[r²SCAN] Pd4AgHg3 (space group Cmmm), (011) surface: WF = 4.5 eV
[r²SCAN] B2 NiIn, (111) slab, NSP calculation: WF = 4.5 eV
[PBEsol] NpPt3 (space group P6_3/mmc), (10-13) slab: WF = 4.2 eV
[r²SCAN] Ta2WS6 (space group P6_3/mcm), (0001) slab: WF = 6.1 eV
[r²SCAN] PtCuAu6 (space group Fm-3m), (110) slab: WF = 5.1 eV
[PBEsol] ScHfOs2 (space group Fm-3m), (311) slab: WF = 3.6 eV
[PBEsol] VNi2Be (space group P6_3/mmc), (21-30) slab, NSP calculation: WF = 4.6 eV
[r²SCAN] TiAl2Si (space group Pmma), (001) slab: WF = 3.8 eV
[r²SCAN] Ni2PdGa3 (space group Cmmm), (010) slab, NSP calculation: WF = 4.2 eV
[PBEsol] orthorhombic LaRhO3, (100) slab: WF = 4.2 eV
[r²SCAN] Heusler Co2MnGe, (210) slab: WF = 4.2 eV
[r²SCAN] CrAl2C2 (space group C2), (310) slab: WF = 4.4 eV